{"formula": "germanium arsenide", "sg": "Pnnm", "xc": "hybrid DFT (HSE06)", "E_form [eV atom⁻¹]": 0.0}
{"formula": "Mn₂Ni₃Mg₈O₁₃", "sg": "P1", "xc": "r2SCAN+U", "E_form [eV atom⁻¹]": -2.5}
{"formula": "Al₃Au₄", "sg": "Im3̄m", "xc": "DFT (PBEsol)", "E_form [eV atom⁻¹]": -0.3}
{"formula": "SnCuMgLi", "sg": "F4̄3m", "xc": "DFT (r2SCAN)", "E_form [eV atom⁻¹]": -0.1}